Simulation summary

amorphous LaAlO3, reaction La-O + HF → La-F + H-O of one molecule with one La-O bond, at one 2.59 Å bond picked as typical, with the attacked La bonded to 7 O, and the leaving O to 1 Al and 3 La at angles of 92°, 99° and 102° to the bond, in the product
functional: r2SCAN+rVV10
remark: a learned potential made the glass; other bonds change too; the molecule falls apart with no barrier
La–O distance for the scissile bond (attacked to departing atom): 3.46 Å
La···F separation of the attacked centre and the guest molecule's F: 2.39 Å
distance between the F of the molecule and the transferred H: 2.57 Å
O(leaving)–H(transferred) distance: 1.00 Å